compound, space group, system, theory, magnetization M [μB per atom]
AlCo3Mo2, "P4/mmm, tetragonal", on the lattice of Ti3Mo2Al, rSCAN, 0.99